Computed values

| Crystal | Space group | Case | Theory | Remark | Result |
|---|---|---|---|---|---|
| hafnon (hafnium orthosilicate) | - | $\mathrm{P_{Si}}$–$\mathrm{Al_{Si}}$ pair, lowest formation energy configuration for each q | HSEsol | the supercell may bias an open shell's anisotropy; not checked against measurements | sensitivity of the defect formation energy to biaxial tensile strain in the (001) plane, charge state +1, electron chemical potential at the VBM -50 meV/%; lowest slope of formation energy vs. tensile strain among defect orientations, uniaxial stress along [100], charge +1, Fermi level at the valence band maximum -56 meV/%; max. dE_f/dε over orientations (uniaxial stress ∥ [100], tensile ε > 0, q = +1, E$_F$ = E$_{VBM}$) 8 meV/% |
| α-quartz SiO2 | P3221 | N on O's site next to Zr on Si's site, in its lowest form at each charge | hybrid DFT (HSE06) | depends on the cell's size; not checked against measurements | sensitivity of the defect formation energy to biaxial tensile strain in the (001) plane, charge state +1, electron chemical potential at the VBM -95 meV/%; lowest slope of formation energy vs. tensile strain among defect orientations, uniaxial stress along [100], charge +1, Fermi level at the valence band maximum -113 meV/%; max. dE_f/dε over orientations (uniaxial stress ∥ [100], tensile ε > 0, q = +1, E$_F$ = E$_{VBM}$) 48 meV/% |
| monoclinic HfO2 | P21/c | S on O's site next to Ti on Hf's site, in its lowest form at each charge | DD-r2SCAN | the supercell may bias an open shell's anisotropy; not checked against measurements | sensitivity of the defect formation energy to biaxial tensile strain in the (001) plane, charge state -1, electron chemical potential at the VBM -215 meV/%; strain coefficient of the formation energy for uniaxial stress along [100], tension positive, charge state q = -1, E$_F$ = VBM -66 meV/% |
| monoclinic gallia | - | $\mathrm{Cl_{O}}$–$\mathrm{Ca_{Ga}}$ pair, lowest formation energy configuration for each q | DD-r2SCAN | the supercell may bias an open shell's anisotropy; not checked against measurements | sensitivity of the defect formation energy to biaxial tensile strain in the (001) plane, charge state +2, electron chemical potential at the VBM -344 meV/%; strain coefficient of the formation energy for uniaxial stress along [100], tension positive, charge state q = +2, E$_F$ = VBM -72 meV/% |